| Crystal | Case | Theory | Remark | Quadrupole coupling C_Q of ⁷¹Ga [MHz] |
|---|---|---|---|---|
| amorphous indium gallium zinc oxide with an atomic ratio of In:Ga:Zn = 3:1:1 | Ga atom (bonded to 5 O; 3.61 Å from the defect) at an O vacancy holding one H (charge +1; as H on metal; the missing O was bonded to 3 In; nearest metals In at 2.1 Å, In at 2.1 Å, In at 2.1 Å, Ga at 3.5 Å and In at 3.8 Å) | LAK on r2SCAN geometries | such values missed their lab check; a learned potential made the glass | -13.9 |